We ran DFT (PBE) on Ni2MnGa (space group Fm-3m) (+4.5% biaxial strain in the (111) plane) and found that its magnetic moment is 1.1 μB per atom. Experimentally, unstrained Ni2MnGa (Fm-3m) has a saturation moment per atom of 1.05 μB.
We ran DFT-LDA on CuFeSeTe (space group Pmm2, orthorhombic) (biaxially strained by +1.6% in the (001) plane, cell otherwise fixed) and found that its magnetic moment is 0.0 μB per atom.
We ran PBE+U on copper manganese vanadium fluoride (Cu6MnV2F18) (space group P-3m1, trigonal) and found that its magnetic moment is 0.2 μB per atom.
We ran DFT (PBE) on MnMoCN (space group P-6m2, hexagonal) (applied [0001]–[1-100] shear of +3.38%) and found that its magnetic moment is 0.6 μB per atom.
When LiNbO3-type TiFeO3 (at 5 GPa) is calculated with DFT (r2SCAN), the magnetic moment is 0.8 μB per atom.
When HfZr2VS8 (space group P3m1) is calculated with TPSS, the magnetic moment is 0.1 μB per atom.
We ran r2SCAN+rVV10 on BiVS2Se2 (space group P3m1, trigonal) and found that its magnetic moment is 0.2 μB per atom.
When intermetallic MnPt5Ni6 (space group P4/mmm, tetragonal) is calculated with WC, the magnetic moment is 0.7 μB per atom.